Calculated properties

OH/H-terminated Si(100)-(2×1) (one of each per dimer, all OH on the same side of the dimer row), reaction O-H* + Hf(MeCp)2Me(OMe) → O-Hf(MeCp)2(OMe)* + CH4 (Hf(MeCp)2Me(OMe) = methoxo(methyl)bis(methylcyclopentadienyl)hafnium), 1.18 nm² cell by rev-vdW-DF2//r2SCAN+rVV10 (remark: not checked against measurements) -> E(adsorbed products) − E(separated reactants) -2.66 eV, overall energy change of reaction from isolated reactants to isolated products -2.50 eV, energy of desorption of the volatile product 0.16 eV
SiC (4H polytype, (0001) surface, one OH bound to each top Si), reaction Ru(PhEt)(Et-chd) → Ru(PhEt)* + Et-chd (with further changes of bonds; Ru(PhEt)(Et-chd) = (1-ethyl-1,4-cyclohexadiene)(ethylbenzene)ruthenium), 0.98 nm² cell by ωB97M-V//r2SCAN+rVV10 (remark: not checked against measurements; on the hexagonally stacked one of this polytype's two terraces; other bonds change too) -> overall energy change of reaction from isolated reactants to isolated products 1.69 eV
bare W(110), reaction Mo(cht)(CO)3 → Mo(cht)(CO)2* + CO* (Mo(cht)(CO)3 = tricarbonyl(cycloheptatriene)molybdenum) at a full inhibitor layer of butylphosphonic acid (bound by BuPO3H2 → PC4H10O3* + ½ H2; 5.4 per nm²), less one molecule per cell,, 1.48 nm² cell by rev-vdW-DF2//r2SCAN+rVV10 (remark: not checked against measurements; a spectator ligand has slipped on or left its metal; the reference layer relaxed to a lower form) -> E(adsorbed products) − E(separated reactants) 0.30 eV
methyl-functionalized amorphous SiO2 (model of SiOCH) with 2.8 Si-CH3/nm² and 1.4 OH/nm², reaction O-H* + CCTBA → O-Co2(CO)6(C6H10·H)* (CCTBA = dicobalt hexacarbonyl tert-butylacetylene), 1.45 nm² cell by HSE06-D3(BJ)//r2SCAN+rVV10 (remark: not checked against measurements; one patch of a glass that a learned potential made; the slab may have a lower form) -> E(adsorbed products) − E(separated reactants) 0.08 eV
Ge(100)-(2×1):H with one H per dimer atom, reaction Ge-H* + HfCl4 → Ge-Cl* + HfHCl3, 1.28 nm² cell by ωB97M-V//r2SCAN+rVV10 (remark: not checked against measurements) -> E(adsorbed products) − E(separated reactants) 0.42 eV, overall energy change of reaction from isolated reactants to isolated products 1.25 eV, energy of desorption of the volatile product 0.84 eV
uncovered cubic TaN(100) in a distorted form, reaction aniline → NHPh* + H* (by N-H scission, with the H going to the surface's N), 1.54 nm² cell by RPBE//r2SCAN+rVV10 (remark: not checked against measurements; a structure isn't fully relaxed; its electronic state is in doubt; the ideal slab's distortion is peculiar to this cell) -> ΔE_rxn (separated reactants → adsorbed products, surface annealed) -0.21 eV
amorphous Al2O3 with 7.2 OH/nm², reaction O-[C10H23Si]* + MoO2Cl2 → O-MoOCl2(O[C10H23Si])* at a full inhibitor layer of (dimethylamino)dimethyl(octyl)silane (bound by SiMe2(nOct)(NMe2) + H* → SiC10H23* + C2H7N; 2.7 per nm²), 1.11 nm² cell by HSE06-D3(BJ)//r2SCAN+rVV10 (remark: not checked against measurements; one patch of a glass that a learned potential made; the slab has a lower form) -> E(adsorbed products) − E(separated reactants) -1.10 eV
amorphous MoO3 with 4.1 OH per nm² (a model of molybdenum's native oxide), reaction O-H* + MoO2Cl2 → O-MoO2Cl* + HCl at a full inhibitor layer of pyridine (bound by pyridine → C5H4N* + H*; 2.0 per nm²), less one molecule per cell,, 1.46 nm² cell by rev-vdW-DF2//r2SCAN+rVV10 (remark: not checked against measurements; one patch of a glass that a learned potential made) -> overall energy change of reaction from isolated reactants to isolated products -0.57 eV